crystal; space group; system; method; remark; result
tetragonal Cs3KTe2Cl8I4; P-4m2, no. 115; -; PBEsol; -; "hole mass (harmonic mean over directions) 1.350 m_e; highest zone-centre vibration of the computed cell 264.6 cm⁻¹; median energy of the optical transitions 4.541 eV"
monoclinic RbO2F2; C2/m, no. 12; -; HSEsol; -; density of states within about 0.2 eV of the Fermi level 0.590 states/eV per atom
tetragonal Sc3Co2Zn(101); P4/mmm, no. 123; 11.8 Å thick; r2SCAN; doubtful: it includes the strain energy of another functional's geometry; surface energy 2.03 J/m²
tetragonal VW2; I4/mmm, no. 139; -; BEEF-vdW; -; density of states within about 0.4 eV of the Fermi level 0.559 states/eV per atom
trigonal AuIn2SnBi(11-20); P3m1, no. 156; 4.5 Å thick; r2SCAN; -; surface energy 0.40 J/m²
rhombohedral Ag3Ga2Al6; R-3m, no. 166; -; LDA; doubtful; density of states within about 0.4 eV of the Fermi level 0.331 states/eV per atom
BaCa2ZnSe4; Cmcm; -; HSE06; -; formation energy -1.86 eV per atom
cubic MgRhPdZn(110); F-43m, no. 216; 8.6 Å thick; WC; doubtful; density of states within about 0.2 eV of the Fermi level 0.339 states/eV per atom